Formula	Symmetry	Case	Method	Remark	γ_surf [J m-2]
ruthenium bismuth antimonide (RuBiSb)	P21/c, No. 14	(010) slab, 13.6 Å thin film	r2SCAN+rVV10	doubtful: it includes the strain energy of another functional's geometry	1.26
V-Mo compound V4Mo	R-3m, No. 166	(0001) slab, 4.3 Å thin film	HSE12s	doubtful: it includes the strain energy of another functional's geometry	2.90
ScNiP	Pnma	(010) surface, 7.4 Å film	AM05	doubtful: it includes the strain energy of another functional's geometry	2.24
CrMn2Co	P4/mmm	(110) surface, 4.0 Å film	PBEsol+SOC	doubtful	2.72
ZrInSeS (11-20)	R3m, No. 160	7.2 Å thin film	DFT-PBEsol	-	0.69
Ca2CdAs2	Cmc21	(010) surface, 16.2 Å film	DFT-PBEsol	-	0.80
magnesium zinc oxide (MgZn2O3)	C2221, No. 20	(110) slab, 12.9 Å thin film	PET-OMAD-S (machine-learned potential)	-	1.79
cesium silver sulfide (CsAgS3)	C2/c, No. 15	(110) slab, 10.3 Å thin film	MACE-MPA-0 (machine-learned potential)	doubtful: a label or description may not fit the structure that was computed	0.09
Mg4YPt2	P42/mnm	(001) surface, 6.7 Å film	vdW-DF	doubtful: it includes the strain energy of another functional's geometry	1.15
lanthanum gold zinc arsenide (LaAuZnAs2)	P3m1, No. 156	(11-20) slab, 6.5 Å thin film	MACE-MPA-0 (machine-learned potential)	-	0.70
AuAsTe (001)	P21/c, No. 14	12.9 Å thin film	DFT-HSE06	doubtful: it includes the strain energy of another functional's geometry	0.41
Cr-Rh compound CrRh3	Pm-3m, No. 221	(111) slab, 4.3 Å thin film	LDA (VWN)	doubtful: it includes the strain energy of another functional's geometry	2.73
Sc3AsS2 (10-10)	P-3m1, No. 164	12.9 Å thin film	r2SCAN+SOC	-	1.28
titanium tungsten aluminum carbide (Ti3WAl2C2)	P3m1, No. 156	(11-20) slab, 6.0 Å thin film	MACE-MPA-0 (machine-learned potential)	-	2.46
Fe-Ir compound FeIr2	C2/m, No. 12	(100) slab, 4.7 Å thin film	DFT-PBEsol	not the ground state	3.20
Fe-Pt-Ga compound FePt3Ga	C2/c, No. 15	(010) slab, 21.7 Å thin film	DFT-r2SCAN	-	1.94
Ba4Bi2S	C2/m	(001) surface, 8.4 Å film	WC	doubtful: it includes the strain energy of another functional's geometry	0.48
In-Sn-Bi compound In3SnBi	C2/m, No. 12	(001) slab, 10.6 Å thin film	DFT-r2SCAN	doubtful: it includes the strain energy of another functional's geometry	0.30
NiAs-type niobium monosulfide (10-10)	-	16.9 Å thin film	r2SCAN+D3(BJ)-ATM	-	1.12
HfGe	Cmcm	(010) surface, 10.0 Å film	MACE-MPA-0 (machine-learned potential)	-	1.41
barium ruthenium oxide (BaRu2O6)	Pbam, No. 55	(100) slab, 12.0 Å thin film	SevenNet-l3i5 (machine-learned potential)	-	0.73
yttrium palladium telluride (Y5PdTe4)	I4/m, No. 87	(100) slab, 9.5 Å thin film	DFT-PBEsol	-	0.88
Hg-Tl compound HgTl	Pm-3m, No. 221	(110) slab, 10.6 Å thin film	DFT-PBEsol	-	0.31
cadmium mercury oxide (Cd3HgO4)	Pmn21, No. 31	(010) slab, 12.7 Å thin film	HISS	doubtful: it includes the strain energy of another functional's geometry	0.71
Sr-Pt-Al compound Sr2Pt2Al3	C2/m, No. 12	(001) slab, 6.5 Å thin film	DFT (LDA)	doubtful: it includes the strain energy of another functional's geometry	1.36
Ir-Cu compound Ir8Cu	I4/mmm, No. 139	(100) slab, 4.0 Å thin film	BEEF-vdW	doubtful: it includes the strain energy of another functional's geometry	2.73
Cu2HfSe2Te (110)	C2/m, No. 12	3.8 Å thin film	r2SCAN+rVV10	doubtful: it includes the strain energy of another functional's geometry	0.51
La4YAu5	P4/mmm	(110) surface, 10.4 Å film	PET-OMAD-S (machine-learned potential)	-	0.70
RhSbO4 (010)	P21/c, No. 14	6.9 Å thin film	DFT-r2SCAN	doubtful: this method may have relaxed the cell to another structure than the given one	1.57
V11Pt	Immm	(001) surface, 18.7 Å film	HSEsol	doubtful: it includes the strain energy of another functional's geometry	3.34
Sr-Pd-Zn compound Sr2Pd2Zn3	C2/m, No. 12	(010) slab, 10.3 Å thin film	HSEsol	doubtful: it includes the strain energy of another functional's geometry	0.96
YCuOSe (100)	P4/nmm, No. 129	9.6 Å thin film	mBEEF	doubtful: it includes the strain energy of another functional's geometry	0.82